{"compound": "amorphous InGaZnO4", "system": "In atom (neighbours O at 2.10, 2.10, 2.12, 2.21, 2.29 and 2.40 Å; nearest metal Ga at 2.90 Å), defect-free, quenched sample 5", "method": "r2SCAN ΔSCF", "remark": "not checked against measurements; a learned potential made the glass", "ΔBE(In 3d) relative to the In mean in the defect-free film [eV]": 0.00}
{"compound": "AlAs", "space_group": "F-43m", "system": "intrinsic stacking fault on (111), under 2% tensile biaxial strain in the plane", "method": "LDA on r2SCAN geometries", "electron potential-energy step across the fault, towards the cation face [eV]": 0.062}
{"compound": "reaction Ru(C6H6)* + O* → Ru(cyclo[CCHCHCHCHCH])* + OH* on Ru(0001)", "method": "harmonic transition-state theory on rev-vdW-DF2", "remark": "this method missed its lab check on barriers", "common logarithm of the rate constant of the forward reaction in s⁻¹ per site, at 200 °C and unit coverages": -5.4, "common logarithm of the rate constant of the forward reaction in s⁻¹ per site, at 300 °C and unit coverages": -2.2, "common logarithm of the rate constant of the forward reaction in s⁻¹ per site, at 400 °C and unit coverages": 0.0, "lg(k_rev/s⁻¹) at 300 °C, site-normalised, unit coverages": 2.4}
{"compound": "SiO2/Si0.75Ge0.25(001) strained to Si", "system": "Si dangling bond (backed by two Si and one Ge, a centre of the Pb family) near the interface, 0.9 Å into the Si0.75Ge0.25 from interface 1, total charge 0, reaction: Si-H + HF → Si-F + H2", "method": "HISS", "remark": "one path at one site in one model; not checked against measurements", "initial-state energy E_IS referenced to the isolated neutral passivated dangling bond and HF(g) [eV]": -0.20, "relative energy of the transition structure (zero: neutral passivated defect alone + gaseous HF) [eV]": 1.55, "reaction energy for infinitely separated reactants and products [eV]": -0.81}